Relaxed structures from a DFT study of Al on Nb's site at the 1/2⟨111⟩ edge dislocation in Nb (Im-3m)

They can include metastable forms and reference structures, such as a clean host or a free molecule. Learned potentials proposed many of the starting structures, and made any amorphous part.

The defect in the perfect supercell (AlNb215), relaxed in PBEsol with the first 40 atoms held:
216
Lattice="22.6749 0 0 11.3375 20.8283 4.0084 0 0 8.0168" pbc="T T T"
Nb 14.172 0 0
Nb 15.117 0 2.672
Nb 15.117 9.257 2.672
Nb 9.448 13.886 2.672
Nb 12.282 13.886 2.672
Nb 15.117 13.886 2.672
Nb 17.951 13.886 2.672
Nb 14.172 2.314 4.008
Nb 14.172 6.943 4.008
Nb 14.172 11.571 4.008
Nb 22.675 16.2 4.008
Nb 25.509 16.2 4.008
Nb 28.344 16.2 4.008
Nb 13.227 0 5.345
Nb 13.227 9.257 5.345
Nb 10.393 13.886 5.345
Nb 13.227 13.886 5.345
Nb 16.061 13.886 5.345
Nb 18.896 13.886 5.345
Nb 24.565 18.514 5.345
Nb 27.399 18.514 5.345
Nb 12.282 11.571 6.681
Nb 15.117 11.571 6.681
Nb 20.785 16.2 6.681
Nb 23.62 16.2 6.681
Nb 26.454 16.2 6.681
Nb 29.288 16.2 6.681
Nb 14.172 9.257 8.017
Nb 11.338 13.886 8.017
Nb 14.172 13.886 8.017
Nb 17.006 13.886 8.017
Nb 25.509 18.514 8.017
Nb 13.227 11.571 9.353
Nb 16.061 11.571 9.353
Nb 21.73 16.2 9.353
Nb 24.565 16.2 9.353
Nb 27.399 16.2 9.353
Nb 30.233 16.2 9.353
Nb 23.62 18.514 10.689
Nb 26.454 18.514 10.689
Nb 11.337 0.001 0.002
Nb 1.881 2.294 1.339
Nb 4.696 2.348 1.322
Nb 7.539 2.323 1.341
Nb 10.389 2.313 1.342
Nb 13.229 2.315 1.337
Nb 16.063 2.315 1.333
Nb 18.896 2.315 1.332
Nb 21.732 2.316 1.328
Nb 7.54 6.931 1.339
Nb 10.388 6.944 1.343
Nb 13.227 6.943 1.338
Nb 24.556 6.958 1.338
Nb 23.642 4.629 2.605
Nb 3.777 0.017 2.66
Nb 6.617 0.002 2.674
Nb 9.444 0.005 2.672
Nb 12.278 0.001 2.673
Nb 17.955 0.002 2.67
Nb 20.788 0.004 2.672
Nb 3.777 4.627 2.706
Nb 6.61 4.629 2.677
Nb 9.445 4.628 2.682
Nb 12.282 4.628 2.675
Nb 15.118 4.628 2.671
Nb 17.955 4.63 2.672
Nb 20.805 4.628 2.655
Nb 26.449 9.242 2.662
Nb 6.616 9.254 2.67
Nb 9.444 9.253 2.674
Nb 12.278 9.255 2.672
Nb 17.954 9.257 2.67
Nb 20.787 9.255 2.672
Nb 23.612 9.276 2.685
Nb 20.786 13.886 2.672
Nb 23.619 13.883 2.673
Nb 2.835 2.316 4.009
Nb 5.647 2.328 4.012
Nb 8.497 2.318 4.013
Nb 11.338 2.315 4.011
Nb 17.007 2.315 4.005
Nb 19.848 2.319 4.003
Nb 22.697 2.326 4.001
Nb 5.646 6.931 4.013
Nb 8.496 6.938 4.013
Nb 11.337 6.942 4.011
Nb 17.006 6.942 4.005
Nb 19.847 6.94 4.003
Nb 22.696 6.931 4.002
Nb 25.508 6.941 4.004
Nb 8.503 11.57 4.007
Nb 11.338 11.571 4.009
Nb 17.006 11.572 4.008
Nb 19.841 11.571 4.008
Nb 22.675 11.569 4.01
Nb 25.507 11.571 4.007
Nb 28.34 11.566 4.005
Nb 11.337 16.2 4.01
Nb 14.171 16.2 4.009
Nb 17.006 16.201 4.008
Nb 19.839 16.204 4.01
Nb 31.179 16.202 4.008
Nb 7.557 0.004 5.344
Nb 10.39 0.001 5.346
Nb 16.066 0.003 5.344
Nb 18.9 0.004 5.342
Nb 21.728 0.003 5.345
Nb 10.39 4.627 5.344
Nb 13.226 4.629 5.345
Nb 16.062 4.629 5.341
Nb 18.899 4.629 5.333
Nb 21.734 4.629 5.337
Nb 24.566 4.63 5.306
Nb 7.556 9.253 5.344
Nb 10.389 9.255 5.346
Nb 16.066 9.256 5.344
Nb 18.9 9.254 5.344
Nb 21.727 9.257 5.342
Nb 27.406 9.278 5.329
Nb 7.558 13.886 5.344
Nb 21.729 13.886 5.346
Nb 24.564 13.887 5.345
Nb 27.398 13.883 5.341
Nb 10.391 18.515 5.344
Nb 13.227 18.515 5.344
Nb 16.061 18.518 5.342
Nb 18.893 18.52 5.342
Nb 21.727 18.517 5.345
Nb 30.232 18.513 5.345
Nb 1.895 0.015 5.352
Nb 4.701 4.628 5.408
Nb 7.539 4.629 5.36
Nb 24.567 9.241 5.354
Nb 3.787 2.299 6.675
Nb 6.611 2.315 6.684
Nb 9.448 2.314 6.683
Nb 12.282 2.314 6.683
Nb 15.117 2.314 6.678
Nb 17.956 2.313 6.673
Nb 20.804 2.326 6.676
Nb 23.646 2.349 6.691
Nb 6.611 6.941 6.686
Nb 9.448 6.942 6.684
Nb 12.281 6.942 6.684
Nb 15.116 6.942 6.679
Nb 17.955 6.944 6.674
Nb 20.804 6.935 6.674
Nb 23.647 6.91 6.692
Nb 26.462 6.963 6.674
Nb 6.615 11.57 6.68
Nb 9.45 11.572 6.68
Nb 17.954 11.569 6.681
Nb 20.789 11.566 6.682
Nb 23.621 11.568 6.682
Nb 26.454 11.571 6.68
Nb 9.448 16.2 6.681
Nb 12.283 16.203 6.683
Nb 15.117 16.199 6.68
Nb 17.952 16.201 6.679
Nb 12.275 20.807 6.694
Nb 0.009 0.016 8.018
Nb 2.835 0.004 8.013
Nb 5.659 0.018 8.016
Nb 8.501 0.005 8.017
Nb 17.008 0.001 8.015
Nb 19.846 0.005 8.016
Al 2.834 4.629 8.015
Nb 5.689 4.624 8.025
Nb 8.529 4.629 8.026
Nb 11.336 4.628 8.019
Nb 14.172 4.628 8.016
Nb 17.009 4.629 8.014
Nb 19.815 4.628 8.007
Nb 22.653 4.633 8.005
Nb 5.66 9.241 8.014
Nb 22.685 9.24 8.016
Nb 8.498 9.252 8.017
Nb 11.335 9.256 8.018
Nb 17.007 9.256 8.015
Nb 19.843 9.253 8.016
Nb 25.509 9.253 8.018
Nb 8.502 13.884 8.017
Nb 19.842 13.882 8.015
Nb 22.675 13.885 8.017
Nb 25.51 13.886 8.016
Nb 28.344 13.885 8.015
Nb 11.342 18.519 8.019
Nb 14.175 18.515 8.016
Nb 17.006 18.518 8.014
Nb 19.84 18.515 8.017
Nb 22.675 18.514 8.018
Nb 28.343 18.515 8.016
Nb 31.179 18.516 8.018
Nb 4.697 6.908 9.339
Nb 18.896 6.944 9.349
Nb 21.732 6.943 9.347
Nb 16.069 20.81 9.338
Nb 16.062 6.943 9.35
Nb 7.557 11.567 9.35
Nb 10.391 11.569 9.353
Nb 18.896 11.572 9.352
Nb 21.729 11.568 9.35
Nb 24.564 11.572 9.352
Nb 27.398 11.567 9.351
Nb 10.393 16.202 9.354
Nb 13.228 16.199 9.354
Nb 16.062 16.203 9.351
Nb 18.895 16.2 9.353
Nb 26.454 13.887 10.687
Nb 29.288 13.883 10.688
Nb 12.283 18.518 10.69
Nb 15.118 18.514 10.689
Nb 17.952 18.518 10.691
Nb 20.786 18.514 10.69
Nb 29.29 18.517 10.689
Nb 32.125 18.518 10.691
